[r2SCAN meta-GGA] Cu in Fm-3m, pair of substitutional Ru and S atoms on the Cu sublattice, 108-site supercell (remark: this method missed its lab check on indium's pairs in Cu and Ag): binding energy E_b in the most energetically favorable arrangement identified (positive values indicate attraction) = 0.193 eV